{"compound": "ZrO2 with the monoclinic P21/c structure and dual cation substitution by Sc (3.12%) and V (3.12%)", "system": "fully relaxed, single Zr30ScVO64 SQS", "method": "r2SCAN+rVV10", "mean Born effective charge of Sc [e]": 4.04, "mean Born effective charge of Zr [e]": 5.32, "mean Born effective charge of V [e]": 5.61, "mean Born effective charge of O [e]": -2.65}